Computed values

Zn on the Si site near the a-SiO₂/a-InGaZnO₄ heterointerface (interface model 2) (1.6 Å into the amorphous SiO2 from interface 2, at a site bonded to 4 O) was studied in r2SCAN meta-GGA (remark: one site in one model; shallow levels aren't counted; includes a wider rearrangement of the stack), where its stable charge state at the a-InGaZnO₄ VBM equals 1 e and its defect charge state with the Fermi level at the conduction band edge of amorphous InGaZnO₄ equals -2 e.
Within r2SCAN meta-GGA, oxygen interstitial close to the amorphous HfO₂/amorphous InGaZnO₄ interface (5.5 Å into the amorphous HfO2 from interface 2, bonded to 2 Hf + 1 O at charge +2, bonded to 3 Hf at charge -2) (remark: one site in one model; shallow levels aren't counted; the defect moves or rebonds away from this site) is found to have a stable charge state at the a-InGaZnO₄ VBM of 2 e and a defect charge state with the Fermi level at the conduction band edge of amorphous InGaZnO₄ of -2 e.
Within HISS, N on O's site with added H near the interface of amorphous Al2O3 on amorphous InGaZnO4 (2.7 Å into the amorphous InGaZnO4 from interface 2) (remark: one site in one model; shallow levels aren't counted; the passivant doesn't stay bonded at the defect; a nearby site is lower; a lower state of another sort isn't counted; includes a wider rearrangement of the stack; a more oxidized form may be more stable; its depth differs with its charge) is found to have a stable charge state at the a-InGaZnO₄ VBM of 6 e.